First-principles data

- AgO₄Re (I-4): PBEsol (remark: doubtful) hole mass (harmonic mean over directions) 5.177 m_e
- Y4Te3S4 (C2/m): HSE06 theoretical band gap 2.16 eV
- Cu2GeTe3 (Imm2), +2% biaxial strain in the (010) plane, other dimensions held: PET-MAD-S 1.6 (machine-learned potential) energy relative to the unstrained cell 8.012 meV/atom, mean in-plane stress, positive in tension 2.274 GPa
- PtTe₅ (Cmmm): rVV10 lowest optical phonon at the zone centre (negative if imaginary) 20.88 cm⁻¹
- AuPt₄ (R-3m): PET-OMAD-S (machine-learned potential) formation energy 0.02 eV per atom
- TiNi3 (Pm-3m), on the lattice of TiIr3: TM largest spin moment on one atom 0.000 μB
- AgAlGa₄S₈ (P-42m): PBEsol electron effective mass 0.23 electron masses
- Ti2PtAl3 (Cmmm): r2SCAN density of states within about 0.2 eV of the Fermi level 0.602 states/eV per atom
- ZnPb3Te4 (R3m): LDA electron effective mass 0.57 electron masses
- LiScAlBiO6 (R3), -3% uniaxial strain along [1-100]: r2SCAN lattice constant c 13.92 Å, density 5.895 g/cm³, mean distance to the nearest neighbour 1.956 Å, shortest distance from Al to its first shell of neighbours 1.888 Å, longest distance from Al to its first shell of neighbours 1.976 Å, mean transverse strain 0.848 %
- ordered In₀.₂₅Al₀.₇₅Sb (P3m1): TASK theoretical band gap 1.62 eV
- MgN₂Ti (R-3m): B1WC theoretical smallest direct gap 2.598 eV
- CSiY₃ (Pm-3m): BEEF-vdW (remark: without LO-TO splitting) highest zone-center phonon 441 cm⁻¹
- AgAlPbTe₃ (Cm), at the lattice parameters of AgCdAlTe₃: r2SCAN0 theoretical band gap 1.87 eV
- TaMo (C2/m): PBEsol phonon-limited resistivity at 300 K 7.3 μΩ cm
- WGeO4 (I41md): PBEsol volume 10.8 Å³ per atom
- CoGa₂Ni (P4/mmm): PET-OMat-S (machine-learned potential) volume 12.2 Å³ per atom
- Al₃CoRh₂ (P4/mmm): HSE06 volume 12.7 Å³ per atom
- BiCdCl₆In (P312): r2SCAN+SOC volume 31.9 Å³ per atom
- Br₆GeNa₂Sr (R3): r2SCAN+rVV10+SOC volume 30.9 Å³ per atom
- CaLaPt4 (Immm): PET-OMat-S (machine-learned potential) (remark: without LO-TO splitting) highest zone-center phonon 191 cm⁻¹
- NiGaAs (P4/nmm): HSE06 formation energy -0.25 eV per atom
- Al₂In₂N₃Sb (Cm): r2SCAN mean distance from the Sb site to its 4 nearest neighbours 2.617 Å
- GaMnRh₂ (Fm-3m), uniaxial strain ∥ [001]: +0.75%: HSE06 (remark: without LO-TO splitting) highest zone-center phonon 246 cm⁻¹